First-principles data

PbMn2O6 (P-31m, #162), (11-20) facet, 9.8 Å thick
functional: DFT (LDA)
remark: not the ground state
mean density of states in a window of roughly ±0.2 eV centred on E_F: 0.409 states/eV per atom
spin polarization ratio near the Fermi energy: 18.52 %
largest atomic spin magnetic moment: 2.320 Bohr magnetons

NpPd2Ge2 (I4/mmm), (100) surface, 8.2 Å film
functional: DFT (PBEsol)
remark: doubtful
mean density of states in a window of roughly ±0.2 eV centred on E_F: 1.881 states/eV per atom